Computed values

PBEsol with a finer k-mesh on r²SCAN+rVV10 geometries gives a shorted capacitor of wurtzite Al0.67Sc0.33N (0001) between Mo(110) electrodes (8 cation planes thick, ordered alloy with zigzag chains of the rarer cation, bcc Mo strained to fit the film, abrupt single-domain model, with Al in place of all the outermost cations at its top interface, at the top electrode) (remark: the same calculation in r2SCAN+rVV10 missed its lab check; includes any change in the interface's bonding) a change in electron Schottky barrier height on polarization reversal (P away from minus toward the electrode) of -0.34 eV.
HISS gives B on Si's site next to Ge on Si's site in alpha-quartz SiO2 (P3221) (net spin 1 μB at charge -2 and 0 μB at charge -3, in a metastable form at charge -2) (remark: it has rearranged away from the named sites; one charge is never the lowest (negative U); the pair isn't bound at some charges; an unsure charge correction; this method missed its lab check) a (−2/−3) charge transition level above the VBM of 6.04 eV and a (−2/−3) charge transition level below the CBM of 2.93 eV.
r²SCAN+rVV10 predicts that a cluster of 3 Nb atoms on the clean (100) surface of distorted cubic TaN (most stable cluster geometry obtained, surface reaction not included) (remark: this method missed its lab check; rests on an intact structure that is metastable against reacting with the surface; the slab's magnetism may be an artefact; a soft, vacancy-free slab, unlike the real crystal) has an energy per atom to break the cluster up completely into isolated adatoms on the surface of 1.10 eV, a per-atom energy with the bulk metal as zero of 1.54 eV and a per-atom atomisation energy of the adsorbed cluster into gas-phase atoms, leaving the clean slab of 5.22 eV.
DD-r²SCAN predicts that the point defect Cu(Si) in zincblende GeSi (F-43m, no. 216) (chemically ordered alloy, total spin moment of 0 μ_B in the -1 charge state and 1 μ_B in the -2 charge state) (remark: the spin is unsure; such barriers missed their lab check, and real ones can be far lower) has a height of the crossing point above the initial-state minimum in the configuration coordinate diagram, electron capture at q = -1 of 0.42 eV, a Marcus barrier height for electron trapping at the defect with charge -1 of 0.41 eV and a Marcus barrier for hole capture in charge state -2 of 1.28 eV.
B3LYP-D4/C-PCM gives the intermediate minimum along the Sc-O bond cleavage of ScCl2(H2O)-OSc(OH)2(H2O) (a model cluster of Sc2O3) by HF with H3O⁺ in aqueous solution (3 further explicit waters, etchant at 1 mol/L, its parts already together, a path on which the metal first binds the new group; at this point: with the bond whole and a new group other than water on the metal) a d(Sc–O) for the bond to the leaving group of 2.119 angstrom, a new-bond length d(Sc–F) of 1.956 angstrom and a new bond–leaving group bond angle of 96 °.
ωB97M-V//r²SCAN+rVV10 gives the ligand transfer F* + TiCl4 → Cl* + TiFCl3, which hands Cl to a top In atom (originally bonded to 6 F; already with 2 Cl in place of as many F) on InF3(01-12) (1.17 nm² cell) (remark: r2SCAN+rVV10 missed its lab check on barriers; a higher saddle may lie on the way; a lower path may exist; no saddle was found; the ligand ends on another atom) an overall barrier including desorption (largest rise from any state to a later one) of 1.64 eV.
B3LYP-D4/C-PCM predicts that the seventh transition state in the aqueous oxidation of the Cd-Te bond of Cd(OH)(H2O)2-TeH (a cluster model of CdTe) by H2O2 (3 further explicit waters, etchant at 1 mol/L, multistep oxidation; at this point: Cd-O forms and Cd-Te breaks) has a d(Cd–Te) for the bond to the leaving group of 2.878 angstrom, a magnitude of the unstable-mode frequency of 70 cm⁻¹, an incipient Cd–O bond length of 2.569 angstrom and a bond angle between the attacking and departing groups of 49 °.
HSE predicts that a nearest-neighbor N(C)–S(C) pair in carbon (Fd-3m, no. 227) (charge 0, spin 1/2, about Cs symmetry, nucleus: C with 4 C at 1.54 to 1.56 Å, 2.47 Å from the atom with the most spin, mean of 2 alike) (remark: this charge is never the stable one) has a smallest-magnitude principal value of the ¹³C hyperfine tensor of 50.4 MHz, a principal ¹³C hyperfine coupling constant of intermediate magnitude of 50.6 MHz, a ¹³C hyperfine principal value Azz (largest in magnitude) of 52.0 MHz and a core-polarization contribution to the ¹³C isotropic hyperfine coupling constant of 1.50 MHz.